Calculated properties

We ran r2SCAN+rVV10//rev-vdW-DF2 on HCOOH* → COOH* + H* on acac-precovered Rh(111) (1.3 acac/nm²) (1.57 nm² cell, acac: acetylacetonate) (remark: the same calculation in rev-vdW-DF2 missed its lab check on clean surfaces' barriers; the slab's lower magnetic state isn't used; the clean surface's value is doubtful; the clean surface's cell may differ in width) and found that its transition-state energy relative to that on the clean surface, both referenced to the gas phase is -0.10 eV.

When the Si2Cl6* → SiCl2SiCl3* + Cl* step on a CoSi(100) slab with Co/Si termination and 2.6 Me-amd per nm² already adsorbed (1.56 nm² cell, Me-amd: N,N'-dimethylacetamidinate) is calculated with RPBE//rev-vdW-DF2 (remark: the saddle has no imaginary mode on a rigid slab; the clean surface's cell may differ in width), the transition-state energy relative to that on the clean surface, both referenced to the gas phase is 1.96 eV.